Calculated properties

[PBEsol] Mg2CdZnSe4 (Cm): mean electron effective mass = 0.14 m_e
[HSE06] tantalum dioxide (TaO2) (No. 14), (010) surface, film thickness 7.2 Å: surface energy = 1.2 J/m2
[HSE06] TaCrAlC(10-10) (No. 186), film thickness 10.3 Å: theoretical band gap = 0.0 eV
[r2SCAN+D3(BJ)] ZrS2Br2 (No. 12): volume = 26 Å³/atom
[MACE-MPA-0 (machine-learned potential)] TaRuSi(010) (No. 11), film thickness 3.7 Å: surface energy = 2.3 J/m2
[HSE06] Ta3WC3 (No. 160), neutral O_{i} center, 28-atom cell, chemical potentials of the pure elements (remark: doubtful: it includes the strain energy of another functional's geometry): formation energy = -2.5 eV
[SCAN] CdHg4SeTe4 (P1) (remark: doubtful: it includes the strain energy of another functional's geometry): energy of mixing from Cd5SeTe4 and Hg5SeTe4 in the I-4 structure = 1.643 meV/atom
[r2SCAN] double perovskite Cs2AgAuCl6 (No. 139): lattice constant a = 7.321 Å, lattice constant c = 11.18 Å; vs measured: a = 7.39, c = 11.03 Å (K7_6)
[HSE06] Sc6ReO12(10-11) (No. 148), film thickness 11.7 Å: electron affinity = 4.1 eV
[r2SCAN+rVV10] Mg2FeTaO6 (No. 146), neutral V_{O} center (site 1 of 2), 40-atom cell, chemical potentials of the pure elements (remark: not the ground state): formation energy = 5.8 eV
[PBEsol] CdSn4Se5 (No. 87): volume = 26 Å³/atom
[WC] Ca3Pt2Rh2Ge4 (No. 71), neutral V_{Pt} center, 33-atom supercell: density of states within about 0.4 eV of the Fermi level = 0.415 states/eV per atom
[LDA] YScIn2N4 (Cmmm), neutral O interstitial, 32-atom cell, from the pure elements (remark: doubtful: it includes the strain energy of another functional's geometry): formation energy = -0.6 eV
[HSE06] YZnSbO (No. 129): theoretical band gap = 0.8 eV
[vdW-DF] Ni2SnSb(11-20) (No. 187), film thickness 5.9 Å (remark: doubtful: it includes the strain energy of another functional's geometry): surface energy = 1.1 J/m2
[HSE06] Sr3Pd2Sn3(010) (No. 12), film thickness 9.3 Å (remark: doubtful: it includes the strain energy of another functional's geometry): surface energy = 0.9 J/m2